First-principles data

Hf2O8SnV (Cmm2)
functional: LAK
remark: doubtful: it includes the strain energy of another functional's geometry
enthalpy of formation: -3.1 eV per atom

BaCaPd2O6 (Amm2)
functional: r²SCAN
enthalpy of formation: -1.6 eV per atom

AlGa5N6 (P31m)
functional: r²SCAN
enthalpy of formation: -0.8 eV per atom

CaCu2O3 (Cmmm)
functional: HSE
enthalpy of formation: -1.3 eV per atom

AuAg (Pmma)
functional: HSE
enthalpy of formation: -0.1 eV per atom
experimental value: Ag0.5Au0.5 (alloy, Fm-3m): formation enthalpy = -0.95 kcal/mol (solid solution)

GaNTi2 (P63/mmc)
functional: BLYP
remark: doubtful: it includes the strain energy of another functional's geometry
enthalpy of formation: -1.2 eV per atom

ordered Sn0.625Si0.375 (Amm2)
functional: rVV10
enthalpy of formation: 0.1 eV per atom

MoN2 (Fd-3m)
functional: rSCAN
enthalpy of formation: -0.1 eV per atom

Cs4Na4Po3Te (I4mm)
functional: HSE
enthalpy of formation: -1.1 eV per atom

AgAl7 (C2/m)
functional: HSE
remark: doubtful: it includes the strain energy of another functional's geometry
enthalpy of formation: 0.0 eV per atom

CuPt5 (P-62m)
functional: r²SCAN
enthalpy of formation: 0.0 eV per atom

AsGaIn2Sb2 (P-4m2)
functional: AM05
enthalpy of formation: -0.1 eV per atom